Calculated properties

According to r2SCAN, Lu₂PdO₄ in Cmce, #64 has a net spin moment of 0.00 μB/atom.